| compound | case | method | remark | result |
|---|---|---|---|---|
| inward diffusion of O at the Al/Rh-terminated RhAl(110) surface | the most weakly bound atom of an adsorbed layer of 5.3 O atoms/nm² (4 per cell), with the others left on the surface, from its most stable site on the surface to that up to 2.15 Å deep | BEEF-vdW on rescaled rev-vdW-DF2 geometries | not checked against measurements | overall ΔE‡ (no ZPE correction) 2.32 eV |
| α-cristobalite SiO2(101) with 4.9 single silanols per nm² | reaction O-Hf(NEtMe)3* + NH2 → O-Hf(NEtMe)2(NMeCHMe)* + NH3 (hydrogen abstraction by a radical; following O-H* + Hf(NEtMe)4 → O-Hf(NEtMe)3* + HNEtMe; the grafted Hf is bonded to one O and one OH of the surface), 1.63 nm² cell | ωB97M-V//r2SCAN+rVV10 | not checked against measurements; no saddle was found | energetic span of the reaction path, desorption included (largest rise from any state to a later one) 0.13 eV |
| outward diffusion of H at the Si-terminated CoSi2(111) surface | the most weakly bound atom of an adsorbed layer of 10.1 H atoms/nm² (5 per cell), with the others left on the surface, from its most stable site up to 2.58 Å deep to that on the surface | RPBE on rescaled rev-vdW-DF2 geometries | not checked against measurements; the thin clean slab is slightly more stable with its upper planes slid; the saddle leads to a state with another adatom moved | overall ΔE‡ (no ZPE correction) 0.49 eV |
| fluorine-passivated β-Ga₂O₃(010) with 11.6 fluorine atoms per nm² | ligand transfer F* + Si(CH3)4 → CH3* + SiF(CH3)3, which hands CH3 to a top Ga atom (originally bonded to 3 F and 2 O), A = 1.37 nm² per surface cell | rev-vdW-DF2//r2SCAN+rVV10 | r2SCAN+rVV10 missed its lab check on barriers; a lower path may exist; the product has a lower form; the surface is metastable, as it has a lower form | effective barrier including desorption, defined as the largest rise from any state to a later state 1.28 eV |
| H penetration into Ru(0001) | 6 H adatoms per cell (10.5 per nm²), the least tightly bound one going from its lowest-energy adsorbed state to its lowest-energy absorbed state up to 2.15 Å deep, the rest staying on the surface | BEEF-vdW on rescaled rev-vdW-DF2 geometries | not checked against measurements; metastable, as a structure with another adatom moved lies lower; the saddle leads to a state with another adatom moved | overall ΔE‡ (no ZPE correction) 0.87 eV |
| penetration of atomic hydrogen into the silicon-terminated (111) surface of NiSi₂ | H coverage 9.8 nm⁻² (5 per cell), least strongly bound atom, lowest-energy subsurface site at depth ≤ 2.58 Å → lowest-energy site at depth 2.58–5.16 Å, others stay on the surface | rev-vdW-DF2 | not checked against measurements | overall ΔE‡ (no ZPE correction) 0.45 eV; zero-point energy (ZPE) contribution to the activation barrier 0 eV; pre-exponential factor k0 of the rate coefficient at 300 °C 7.9e+12 s⁻¹ |
| 4H-SiC(0001), with one OH on each top Si atom | reaction O-H* + Hf(NMe2)4 → O-Hf(NMe2)3* + HNMe2 (first ligand exchange), lateral cell area of 0.98 nm² | r2SCAN+rVV10 | this method missed its lab check on barriers; a barrierless path may exist; a lower path may exist; includes a rearrangement after desorption; on the hexagonally stacked one of this polytype's two terraces | energetic span of the reaction path, desorption included (largest rise from any state to a later one) 0.15 eV |
| Si0.5Ge0.5(100)-(2×1), with one H on each dimer atom | etch step (*Si)SiH3 + H(g) → *Si• + SiH4(g) (H• breaking the last Si-Si back bond; once the site has reacted with 2 H2), at a site with one Si that starts bonded to H at 1.48, H at 1.49, H at 1.49 and Si at 2.35 Å, whose 2.35 Å bond breaks, 1.22 nm² cell | HSE06-D3(BJ)//r2SCAN+rVV10 | this method missed its lab check on barriers; no saddle was found; one random arrangement of the alloy; semilocal DFT tends to lower or remove radicals' barriers | overall reaction barrier, taken as the greatest climb from any state to a later one on the energy profile including desorption 0.37 eV |
| amorphous InGaZnO₄ with an OH coverage of 6.9 nm⁻² | etch step *Ga + *OH + HBr(g) → *Ga-Br + H2O(g) (HBr turning OH into H2O, with its Br going to Ga), A = 1.16 nm² per surface cell | ωB97M-V//r2SCAN+rVV10 | not checked against measurements; no saddle was found; one patch of a glass that a learned potential made; the barrier from the intact adsorbed state is unknown; the surface is metastable, as it has a lower form | effective barrier including desorption, defined as the largest rise from any state to a later state 0.65 eV |
| N penetration into Mo(110) | 1.8 N nm⁻², initial state: lowest-energy site ≤ 2.15 Å deep, final state: lowest-energy site 2.15–4.3 Å deep | rev-vdW-DF2 | - | overall ΔE‡ (no ZPE correction) 1.54 eV; zero-point energy (ZPE) contribution to the activation barrier -0.01 eV; pre-exponential factor k0 of the rate coefficient at 300 °C 5.8e+12 s⁻¹ |
| O migration toward the Si-terminated (011) face of IrSi from below | axes b < a < c, 1.3 O atoms/nm², from its most stable site up to 2.15 Å deep to that on the surface | RPBE on rescaled rev-vdW-DF2 geometries | not checked against measurements | overall ΔE‡ (no ZPE correction) 0.82 eV |
| Nb(110) at a terrace loading of 0.8 Cl/nm² | etch step *NbCl + *Cl → NbCl2(g) (the Nb is an adatom, and takes Cl from the terrace), A = 1.23 nm² per surface cell | r2SCAN+rVV10 | not checked against measurements; the open-shell product is less sure | effective barrier including desorption, defined as the largest rise from any state to a later state 5.56 eV |